Computed values

crystal & space group & case & measured & method & remark & result \\
\hline
KV$_{15}$F$_{48}$ (potassium vanadium fluoride) & P$\bar{1}$, no. 2 & - & - & r2SCAN+U & - & G 32 GPa; Young's modulus 69 GPa \\
V$_7$La$_{23}$CaBO$_{48}$ & Pm, no. 6 & - & - & HSE06 & - & largest local moment 1.44 μ_B; μ$_{0M}$ 0.12 T; min(E$_{non}$-FM) − E$_{FM}$ 1 meV per magnetic atom \\
Lu$_{12}$Zr$_{10}$O$_{42}$BP & Cm, no. 8 & - & - & r²SCAN & - & magnetization M 0.00 μB per atom \\
GdIn$_{31}$O$_{48}$ (gadolinium indium oxide) & P2, no. 3 & - & - & r²SCAN & the magnetic order is undecided & largest local moment 6.83 μ_B; μ$_{0M}$ 0.08 T; min(E$_{non}$-FM) − E$_{FM}$ 0.0 meV per magnetic atom \\
NbGeSb & P4/nmm & - & - & r²SCAN & - & bulk modulus B 132 GPa \\
LiMnSe$_2$ (lithium manganese selenide) & P$\bar{3}$m1, no. 164 & - & - & r²SCAN & the magnetic order is undecided & largest local moment 3.97 μ_B; μ$_{0M}$ 0.61 T; absolute value of the spin polarization at E$_F$ 100 %; min(E$_{non}$-FM) − E$_{FM}$ 0.0 meV per magnetic atom \\
Fe$_3$AlTe$_2$ (iron aluminum telluride) & P6$_3$/mmc, no. 194 & - & - & r²SCAN & the magnetic order is undecided & largest local moment 2.84 μ_B; μ$_{0M}$ 0.69 T; absolute value of the spin polarization at E$_F$ 22 %; min(E$_{non}$-FM) − E$_{FM}$ 1 meV per magnetic atom \\
LuCuZnSe3 & R3m & (10-11) surface & - & r²SCAN & perhaps lowered by a distortion & E$_{surf}$ 0.63 J m-2 \\
CsTaSe$_3$ (cesium tantalum selenide) & P6$_3$mc, no. 186 & - & - & HSE06 & - & computed band gap E$_g$ 0.51 eV \\
Cs$_3$C$_8$ (cesium carbide) & P$\bar{6}$m2, no. 187 & - & - & r2SCAN+rVV10 & - & density ρ 2.49 g/cm3; signed distance to the hull of all other phases (positive above) 21 meV per atom; cohesive energy E$_c$ 5.87 eV atom⁻¹; density of states at the Fermi level 0.44 per eV per atom \\
YNi4In & F-43m & (100) surface & - & RPBE & - & non-dissociative NH$_3$ adsorption energy with the RPBE functional -0.76 eV \\
YbRh$_2$Ge$_2$ (ytterbium rhodium germanide) & P4/nmm, no. 129 & (112) facet & - & PBEsol & - & E$_{surf}$ 1.32 J m-2 \\
ordered W$_{0.5}$Mo$_{0.5}$SeS & P$\bar{6}$m2, no. 187 & - & - & r2SCAN+rVV10 & - & heat of formation -0.82 eV atom⁻¹ \\
MoCuSBr & P6$_3$/m, no. 176 & - & - & r²SCAN & - & magnetization M 0.00 μB per atom \\
Ni$_2$RhSi$_6$ (nickel rhodium silicide) & Immm, no. 71 & - & - & r²SCAN & - & bulk modulus B 174 GPa \\
2H-barium nickel trioxide & - & - & - & the study of doping limits (r2SCAN, against HSE06's band edges) & - & E$_C$ − E$_F$ at the n-type doping limit 0.02 eV \\
LiNH$_2$ & P$\bar{4}$2$_1$m, no. 113 & - & - & G0W0@r2SCAN & - & computed lowest direct G₀W₀ quasiparticle gap including SOC 6.57 eV; computed G₀W₀+SOC gap difference E$_g$(direct) − E$_g$(fundamental) 0.00 eV \\
SrAs$_2$O$_6$ & P$\bar{3}$1m, no. 162 & - & - & HSE06 & - & computed E$_g$^dir 5.87 eV \\
Al$_7$Ga$_6$MoSb$_6$As$_7$O & P1, no. 1 & - & - & HSE06 & - & computed E$_g$^dir 0.68 eV \\
Na3BN2 & P21/c & - & density 2.1 g/cm³ (monoclinic) & r²SCAN & - & density ρ 2.19 g/cm3; signed distance to the hull of all other phases (positive above) -151 meV per atom; cohesive energy E$_c$ 3.81 eV atom⁻¹ \\
Ca$_9$Pt$_2$O$_9$ (calcium platinum oxide) & I4/mmm, no. 139 & - & - & r²SCAN & - & heat of formation -2.78 eV atom⁻¹ \\
NaLaTi$_2$O$_6$ (sodium lanthanum titanium oxide) & Pmn2$_1$, no. 31 & (100) facet & - & r²SCAN & - & E$_{surf}$ 1.18 J m-2 \\
Sc$_2$NCl$_2$ & R$\bar{3}$m, no. 166 & - & - & r2SCAN+rVV10 & - & magnetization M 0.00 μB per atom \\
K$_2$CuAs (potassium copper arsenide) & Cmcm, no. 63 & substitutional Ni impurity at the Cu site & - & the study of a defect (r2SCAN, along one configuration coordinate) & - & width of the acceptor-related luminescence band at room temperature 0.27 eV; total Huang-Rhys (HR) factor of the defect centre 15.1 \\
K$_2$Ge$_2$SiO$_7$ & P2$_1$, no. 4 & - & - & r²SCAN & - & computed E$_g$^dir 3.92 eV \\
TlSc$_3$S$_5$ (thallium scandium sulfide) & C2/m, no. 12 & - & - & r2SCAN+rVV10 & - & heat of formation -1.94 eV atom⁻¹ \\
Pd4Be3Si & Im-3m & - & - & r²SCAN & - & density ρ 8.42 g/cm3; signed distance to the hull of all other phases (positive above) 51 meV per atom; cohesive energy E$_c$ 4.57 eV atom⁻¹; density of states at the Fermi level 0.38 per eV per atom \\
Zn$_2$Fe$_7$O$_{12}$ (zinc iron oxide) & I4$_1$/amd, no. 141 & - & - & r2SCAN+U & - & largest local moment 4.02 μ_B; μ$_{0M}$ 1.33 T; min(E$_{non}$-FM) − E$_{FM}$ -45 meV per magnetic atom \\
Cd$_7$BeTiSi$_7$As$_{12}$P$_4$ & P1, no. 1 & - & - & B3LYP & - & density ρ 4.50 g/cm3; signed distance to the hull of all other phases (positive above) 63 meV per atom \\
Li4Sr3Si2N6 & C2/m & - & - & HSE06 & - & computed E$_g$^dir 3.35 eV; computed band gap including spin-orbit coupling 3.10 eV \\
W2B & I4/mcm & - & formation enthalpy -66.9 kJ/mol (tetragonal, 298 K) & r²SCAN & - & heat of formation -0.27 eV atom⁻¹ \\
Hf3As2 & Pnma & - & - & r²SCAN & - & density ρ 11.75 g/cm3; signed distance to the hull of all other phases (positive above) -13 meV per atom; cohesive energy E$_c$ 5.99 eV atom⁻¹; density of states at the Fermi level 0.40 per eV per atom \\